HSE run on wurtzite GaN (P63mc), Fe on Ga's site next to Mg on Ga's site, charge -1, spin 5/2, about Cs symmetry, nucleus: Ga with 4 N at 1.91 to 1.96 Å, 3.16 Å from the atom with the most spin, mean of 2 alike (remark: the isotropic part lacks core polarization) finished: isotropic hyperfine parameter a(⁶⁹Ga) = 8.51 MHz, Ga-69 dipolar hyperfine constant A_dip (A∥ = A_iso + 2A_dip) = 1.35 MHz